{"compound": "zinc oxide", "system": "Pt-for-Zn substitution, charge +1, spin 1/2, about Cs symmetry, nucleus: Zn with 4 O at 1.96 to 2.01 Å, 3.05 Å from the atom with the most spin, mean of 2 alike", "method": "HSE06 hybrid DFT", "remark": "the isotropic part lacks core polarization", "principal ⁶⁷Zn hyperfine value (smallest in size) [MHz]": -6.28, "principal ⁶⁷Zn hyperfine value (middle in size) [MHz]": -7.05, "principal ⁶⁷Zn hyperfine value (largest in size) [MHz]": -8.70}
{"compound": "IGZO", "space_group": "P2/m", "system": "complex of a Mg-for-Zn substitution and a missing Zn atom, Ga and Zn ordered in rows, charge -1, spin 1/2, about C1 symmetry, nucleus: Zn with 4 O at 1.97 to 1.99 Å, 1.99 Å from the atom with the most spin", "method": "HSE06 hybrid DFT", "remark": "this charge is never the stable one; the isotropic part lacks core polarization", "principal ⁶⁷Zn hyperfine value (smallest in size) [MHz]": -14.3, "principal ⁶⁷Zn hyperfine value (middle in size) [MHz]": -14.7, "principal ⁶⁷Zn hyperfine value (largest in size) [MHz]": -17.9}